Relaxed structures from a DFT study of Ga on Hf's site near the interface of amorphous HfO2 on amorphous In3GaZn2O8

They can include metastable forms and reference structures, such as a clean host or a free molecule. Learned potentials proposed many of the starting structures, and made any amorphous part.

A periodic cell (Ga21Hf79In60O320Zn40, charge -1), relaxed in HSE06:
520
Lattice="11 11 0 -11 11 0 0 0 26.6804" pbc="T T T"
O 4.36 5.78 0.307
In 1.723 9.235 0.261
O 4.342 16.791 0.324
In 1.725 20.243 0.254
O -5.952 11.036 0.526
O 5.041 11.038 0.534
O -7.516 8.294 0.717
O 3.489 8.287 0.706
Ga 0.832 4.074 0.755
Ga 0.834 15.074 0.75
O -0.491 5.393 0.923
In -1.355 12.823 0.945
O -0.486 16.396 0.912
In -1.356 1.818 0.953
O 0.417 7.778 1.114
Zn -5.93 12.889 1.11
Zn 5.058 12.892 1.113
O 0.417 18.78 1.104
O -3.961 5.312 1.428
Zn -4.094 7.395 1.413
Zn 6.903 7.4 1.415
O -3.959 16.31 1.411
O -3.572 9.686 1.466
O 7.435 9.669 1.456
O -2.142 18.352 1.532
O -2.141 7.362 1.568
In -1.393 9.406 1.791
In -1.391 20.396 1.784
O 0.608 2.585 1.917
O 0.696 10.213 1.892
In -9.089 11.941 1.919
In 1.906 11.941 1.91
O 0.602 13.585 1.908
O 0.698 21.212 1.889
O 1.946 5.069 1.959
In -6.139 9.526 1.952
In 4.845 9.524 1.954
O 1.941 16.067 1.967
In 3.664 6.53 2.083
In 3.661 17.535 2.102
Zn -3.783 11.423 2.307
Zn 7.209 11.414 2.281
In -2.1 16.28 2.348
In -2.099 5.275 2.358
Ga 0.737 6.46 2.403
O -7.437 13.154 2.44
O 3.555 13.155 2.442
Zn -5.057 15.143 2.43
Zn 5.937 15.137 2.435
Ga 0.733 17.462 2.396
O -1.764 11.422 2.484
O 9.23 11.411 2.482
O -4.547 13.296 2.511
O 6.45 13.291 2.509
O 5.38 7.631 2.749
O -1.823 3.212 2.777
O -5.619 7.632 2.756
O -1.822 14.221 2.776
O -7.89 10.411 2.918
O 3.104 10.411 2.92
Zn 3.025 3.826 3.268
O 2.125 7.367 3.255
Zn 3.021 14.826 3.275
O 2.115 18.367 3.26
O 4.608 5.046 3.43
O 4.606 16.044 3.438
O 5.759 10.711 3.543
O -5.238 10.714 3.552
O -0.509 5.992 3.658
In 1.516 9.255 3.689
O -0.514 16.994 3.65
In 1.519 20.259 3.687
O -0.76 9.11 3.884
Zn -6.805 11.842 3.858
Zn 4.191 11.841 3.857
O -0.761 20.098 3.877
In 0.002 3.337 4.011
Zn 7.762 13.44 3.973
Zn -3.233 13.455 3.977
In -0.001 14.352 4.011
O -3.109 5.634 4.245
O -3.111 16.635 4.239
O 0.643 1.272 4.322
O 0.643 12.293 4.328
In -1.075 11.127 4.531
In 9.919 11.113 4.527
O 1.845 4.001 4.75
In -5.25 6.587 4.665
In 5.747 6.587 4.661
In -1.784 7.399 4.669
In -1.784 18.394 4.679
O 1.843 15.006 4.759
O -3.742 8.107 4.874
O 7.257 8.107 4.864
O -3.008 11.69 4.948
O 7.988 11.679 4.949
In -4.389 9.947 5.329
In 6.603 9.943 5.323
O -7.553 12.304 5.519
O 3.446 12.311 5.518
O -1.207 3.673 5.641
O -1.206 14.688 5.645
O 3.806 6.909 5.673
O -9.184 9.305 5.738
O 1.811 9.295 5.738
O -3.944 14.107 5.689
O 7.052 14.097 5.686
O 3.806 17.91 5.673
Ga -2.921 4.654 5.854
Ga -2.919 15.665 5.858
In 2.585 5.258 6.226
In 2.582 16.264 6.234
O -6.284 9.707 6.325
O 4.708 9.71 6.318
In -9.495 12.077 6.265
In 1.503 12.109 6.273
O -4.697 5.517 6.354
O -4.693 16.529 6.353
Ga -7.678 8.472 6.513
Ga 3.317 8.471 6.513
O -0.381 11.023 6.541
O 10.615 11.002 6.536
O -1.122 7.911 6.553
O -1.122 18.903 6.562
Ga -6.759 11.401 6.932
Ga 4.232 11.402 6.931
Zn -5.5 14.604 6.892
Zn 5.494 14.597 6.89
Zn 0.287 9.165 6.984
In -3.392 12.436 6.961
In 7.595 12.423 6.958
Zn 0.294 20.147 6.988
O -3.587 10.371 7.21
O 7.4 10.36 7.209
O -5.451 12.578 7.404
O 5.54 12.574 7.414
O 3.826 4.273 7.502
O -2.2 5.292 7.453
O 1 5.492 7.484
O 3.821 15.27 7.506
O -2.202 16.301 7.461
O 1 16.496 7.497
In -0.442 3.95 7.668
In -0.45 14.961 7.683
O 0.827 2.223 7.918
Ga -1.868 7.024 7.94
O -8.287 11.257 7.918
O 2.706 11.271 7.92
O 0.831 13.24 7.937
Ga -1.868 18.029 7.96
O -1.945 2.293 8.073
O -1.938 13.308 8.079
Zn -4.657 6.04 8.18
O 2.78 8.11 8.241
Zn -4.658 17.058 8.179
O 2.78 19.098 8.236
In -0.721 11.577 8.588
In 10.274 11.556 8.577
O -3.48 7.539 8.734
O 7.519 7.549 8.746
O -4.681 15.091 8.82
O 6.316 15.072 8.819
O 0.446 9.762 8.869
O 0.448 20.747 8.871
Zn 1.453 6.713 8.977
Zn 1.453 17.702 8.999
In -3.983 9.641 9.089
In 7.004 9.657 9.099
O -0.61 7.005 9.286
O -0.613 18.001 9.309
Zn -5.584 12.325 9.427
Zn 5.4 12.321 9.439
Zn -8.892 12.912 9.361
Zn 2.099 12.931 9.392
In -8.416 9.758 9.538
In 2.585 9.778 9.54
In 4.287 4.463 9.558
O -5.977 10.394 9.565
O 4.988 10.39 9.579
In 4.275 15.459 9.56
O -1.991 10.046 9.743
O 9.013 10.027 9.741
O 7.271 12.236 9.739
O -3.719 12.295 9.749
In -2.997 3.341 9.754
O -0.983 4.217 9.788
O -5.752 6.403 9.837
O 5.248 6.418 9.838
In -3.001 14.372 9.785
O -0.993 15.23 9.808
O -7.038 13.448 9.877
O 3.96 13.452 9.908
O 2.637 5.654 10.245
Ga -0.522 8.796 10.265
O 2.631 16.641 10.273
Ga -0.524 19.786 10.275
O -0.596 1.18 10.525
O -0.598 12.2 10.541
O 1.292 8.035 10.706
O -8.707 11.431 10.739
O 1.301 19.029 10.715
Ga -1.216 5.891 10.775
O 2.287 11.441 10.758
Ga -1.224 16.89 10.816
In -4.01 7.036 10.99
In 6.983 7.046 11.004
In 3.757 7.169 11.149
O 1.63 2.954 11.18
O -3.003 5.253 11.165
O -4.377 9.049 11.154
O 6.61 9.062 11.157
O 1.626 13.966 11.21
O -3.018 16.259 11.202
In 3.766 18.152 11.167
O -1.853 7.654 11.322
In -2.5 11.593 11.266
In 8.506 11.561 11.267
O -1.862 18.653 11.339
O -7.436 9.132 11.508
O 3.541 9.138 11.534
Ga -5.85 10.12 11.533
In -0.407 3.013 11.582
Ga 5.133 10.121 11.551
In -0.412 14.025 11.614
O -2.504 2.691 11.77
O -2.504 13.714 11.82
Zn -10.258 11.367 11.86
Zn 0.741 11.39 11.886
In -7.457 12.911 11.916
In 3.528 12.921 11.954
O 4.03 4.067 12.083
In 2.012 4.774 12.102
O -0.221 9.689 12.09
O 4.012 15.064 12.134
O -0.22 20.673 12.099
O -0.144 5.219 12.161
O -5.6 11.877 12.209
O 5.39 11.877 12.234
In 1.992 15.782 12.155
O -0.183 16.194 12.217
O -5.581 6.732 12.552
O 5.388 6.745 12.554
In 1.301 8.321 12.781
In 1.31 19.302 12.789
Zn -2.967 4.196 12.91
O -2.978 10.687 13.017
O 8.04 10.673 13.037
Zn -2.954 15.217 12.975
O 2.577 6.597 13.145
In -1.898 8.8 13.08
O 2.639 17.603 13.145
In -1.884 19.764 13.117
O -0.195 1.508 13.157
O -0.194 12.517 13.19
Ga 4.95 5.088 13.27
Ga 4.967 16.086 13.284
O -8.408 12.003 13.549
O 2.57 12.03 13.593
O 5.179 9.846 13.672
O -5.814 9.854 13.656
O -0.32 7.484 13.85
O -4.643 15.081 13.805
O 6.381 15.074 13.807
O -0.289 18.455 13.841
O 1.217 3.929 13.945
Zn 5.875 8.042 13.998
Zn -5.125 8.056 13.973
O 1.2 14.941 13.998
O -3.271 7.742 14.103
O -3.274 18.71 14.12
Hf -4.657 11.415 14.219
Hf 6.346 11.401 14.224
Zn -7.639 10.376 14.327
Zn 3.345 10.386 14.339
O -1.816 4.595 14.416
Hf -0.042 5.577 14.367
Hf -0.06 16.576 14.496
O -8.765 8.768 14.643
O 2.211 8.778 14.644
O -1.916 15.691 14.573
Hf 1.177 2.028 14.685
Zn 9.781 11.728 14.708
Zn -1.238 11.778 14.732
Hf 1.139 13.056 14.755
O 4.261 5.294 14.983
O 4.336 16.31 15.021
O -5.825 12.913 15.087
O 5.209 12.919 15.114
Hf 3.123 7.01 15.339
O -10.508 10.961 15.391
O 0.479 11.005 15.445
O -2.939 11.428 15.392
O 8.067 11.458 15.394
Hf 3.157 18.02 15.351
Zn -2.715 6.723 15.578
Zn -2.714 17.606 15.574
O -0.57 2.445 15.66
O -6.076 7.983 15.676
O 4.879 7.981 15.678
O -0.645 13.508 15.684
O 1.473 5.922 15.804
Hf -5.2 14.91 15.783
Hf 5.818 14.894 15.785
O 1.557 16.906 15.824
O -0.997 5.952 16.249
O -5.151 10.757 16.176
O 5.858 10.751 16.187
O -8.559 13.364 16.23
O 2.474 13.372 16.248
O -7.875 10.718 16.282
O 3.112 10.709 16.301
Ga -1.887 14.736 16.314
O -0.89 17.171 16.273
Hf -1.748 3.871 16.441
O -4.038 5.444 16.394
O -3.553 13.804 16.366
O 7.482 13.813 16.402
O -4.232 16.545 16.384
Hf -9.628 9.752 16.69
Hf 1.356 9.754 16.701
Hf -6.662 12.206 16.84
Hf 4.335 12.198 16.859
O -3.347 7.941 17.075
O 7.669 7.944 17.055
Hf -5.174 8.944 17.209
Hf 5.841 8.907 17.202
O 2.478 7.826 17.26
Hf -3.208 11.932 17.322
Hf 7.791 11.923 17.324
O -6.385 14.392 17.337
O 2.522 18.864 17.262
O -0.197 8.288 17.388
O 4.656 14.4 17.358
O -0.144 19.372 17.424
O 0.152 4.124 17.59
Hf 0.654 6.415 17.634
O 0.272 15.175 17.61
Hf 0.659 17.437 17.62
O -1.505 10.679 17.662
O 9.48 10.709 17.67
Hf 2.039 3.322 17.908
Hf 2.071 14.36 17.926
O -2.297 15.62 17.933
O -1.747 2.095 18.25
O -2.349 4.67 18.225
Hf -1.946 8.821 18.346
O -5.06 12.275 18.311
O 5.952 12.273 18.329
O -1.807 13.017 18.332
Hf -3.861 16.979 18.315
Hf -1.935 19.815 18.325
Hf -3.91 6.029 18.357
O -5.677 7.397 18.437
O 5.335 7.391 18.447
O -6.487 9.907 18.535
O 4.515 9.893 18.527
O -3.766 10.041 18.522
O 7.237 10.033 18.523
O -9.696 10.707 18.483
O 1.294 10.67 18.5
O 2.189 5.196 18.706
O -7.636 12.883 18.682
O 3.381 12.875 18.692
O 2.277 16.217 18.754
O 0.902 2.164 19.133
O 0.896 13.148 19.111
Hf -0.505 0.581 19.233
Hf -0.526 11.582 19.252
Hf -0.93 14.696 19.281
O -4.981 15.777 19.285
O 5.998 15.807 19.335
Hf -0.926 3.691 19.431
Hf -7.366 8.162 19.387
Hf 3.652 8.153 19.394
Hf -5.758 13.989 19.434
O -0.296 5.893 19.508
O -2.641 7.195 19.506
Hf 5.252 13.994 19.452
O -0.29 16.916 19.469
O -2.615 18.186 19.466
O 1.533 7.742 19.771
O 1.532 18.747 19.759
O -0.978 9.495 20.013
Hf -5.08 10.723 20.036
Hf 5.903 10.701 20.024
O -0.976 20.511 20.003
Hf -8.493 11.686 20.097
Hf 2.495 11.694 20.097
O -4.181 13.412 20.505
O 6.839 13.44 20.517
O -2.343 15.535 20.54
Hf 1.551 5.798 20.631
O 3.65 6.557 20.65
Hf 1.551 16.799 20.615
O -1.155 1.958 20.709
O -2.265 4.506 20.739
O -8.264 9.73 20.748
O -6.477 12.045 20.729
O 4.527 12.042 20.737
O -1.172 12.993 20.711
O 3.66 17.617 20.696
O 2.73 9.74 20.759
O 5.077 9.03 20.907
O -5.9 9.06 20.916
O 0.501 4.012 21.041
O -10.349 11.204 21.007
O 0.636 11.214 21.016
O 0.452 15.041 20.999
Hf -1.679 6.349 21.136
O -6.697 14.697 21.135
Hf -1.662 17.321 21.083
Hf 0.723 9.096 21.193
O 4.32 14.7 21.157
Hf 0.721 20.085 21.185
O -3.649 10.648 21.387
O 7.32 10.626 21.39
O -8.681 12.94 21.725
O 2.307 12.962 21.712
O 0.124 6.989 21.888
Hf -3.434 14.482 21.934
O 0.125 17.995 21.871
Hf 7.499 14.494 21.996
Hf 0.338 2.165 22.073
O -2.938 7.61 22.104
Hf 0.315 13.204 22.053
O -2.909 18.59 22.077
Hf 4.417 5.49 22.216
Hf 4.409 16.501 22.232
O -4.574 5.216 22.394
O -4.563 16.188 22.358
O 2.28 5.645 22.532
O 2.272 16.626 22.522
Hf -7.076 9.147 22.59
Hf 3.913 9.152 22.595
Hf 8.234 9.505 22.647
Hf -6.818 13.158 22.644
Hf -2.766 9.524 22.66
Hf 4.159 13.157 22.652
O 1.978 8.569 22.827
O -0.753 9.405 22.803
O 1.983 19.57 22.821
O -0.752 20.407 22.797
O -2.115 16.296 22.985
O -2.129 5.365 23.083
O -6.781 11.046 23.12
O 4.208 11.047 23.125
O -4.768 13.375 23.222
O -2.098 2.619 23.281
O -6.174 7.385 23.284
O 4.809 7.372 23.26
O 6.204 13.363 23.264
O -2.071 13.61 23.267
O -6.938 15.053 23.631
O 4.052 15.056 23.642
O 0.611 0.687 23.72
O 0.602 11.698 23.716
O 0.431 3.258 23.821
Hf -3.721 6.591 23.802
Hf 1.362 6.87 23.814
O 0.44 14.278 23.811
Hf -3.701 17.558 23.753
Hf 1.369 17.867 23.794
O 7.308 8.619 24.244
O -2.366 10.912 24.246
O 8.625 10.9 24.241
O -3.694 8.652 24.267
Hf -1.278 15.235 24.545
Hf -1.276 4.221 24.554
Hf -3.444 12.71 24.642
O -7.774 12.841 24.562
O 3.219 12.834 24.567
Hf -0.467 10.265 24.684
Hf 7.55 12.699 24.665
Hf -0.472 21.253 24.678
O -7.238 9.216 24.849
O 3.774 9.207 24.84
O -0.05 5.917 24.913
O -4.849 11.208 24.934
O 6.149 11.189 24.942
O -0.034 16.915 24.896
O -5.225 5.812 25.009
O 5.795 5.815 24.982
O 2.828 6.311 25.038
O 2.831 17.317 25.028
O 0.602 8.515 25.239
Hf 1.173 12.923 25.239
O 0.602 19.512 25.235
Hf 1.178 1.908 25.255
Hf -6.857 11.131 25.259
Hf 4.138 11.124 25.264
O -2.521 17.202 25.407
O -2.955 3.503 25.485
O -2.567 6.246 25.485
O -2.963 14.511 25.459
Hf 3.846 4.341 25.594
Hf -6.494 7.406 25.584
Hf 4.52 7.394 25.562
Hf 3.855 15.353 25.604
Hf -3.684 9.911 26.068
Hf 7.318 9.886 26.055
O -0.143 0.577 26.188
O -0.399 3.125 26.213
O -1.684 9.162 26.222
O -0.136 11.59 26.19
O -0.405 14.136 26.199
O -1.685 20.146 26.203
O 2.165 3.52 26.279
Zn -4.229 4.686 26.305
O 2.169 14.524 26.279
Zn -4.244 15.677 26.293
Hf -0.947 18.114 26.344
Hf -0.961 7.118 26.362
O -5.737 14.203 26.412
O 5.267 14.208 26.422
O 6.061 8.309 26.541
O -8.614 11.301 26.501
O 2.388 11.285 26.502
O -4.942 8.319 26.554
O -3.032 11.974 26.613
O 7.968 11.958 26.621
